| crystal | method | B-L bond length in the reactant (L = leaving ligand, bound through C) [Å] | total Wiberg-Mayer bond order to the dissociating ligand | relaxed force constant of the cleaved bond, before cleavage [N/m] | net Bader charge on the leaving group in the reactant [e] | non-ZPE-corrected dissociation energy to fragments in their unrelaxed geometries [kJ/mol] |
|---|---|---|---|---|---|---|
| the gas-phase reaction BEt2 → BEt + Et | PBE0-D3(BJ) | 1.545 | 1.08 | 373 | -0.68 | 382 |
| gas-phase reaction BMe2(CF3) → BMe2 + CF3 | PBE0-D3(BJ) | 1.616 | 0.90 | 326 | -0.75 | 456 |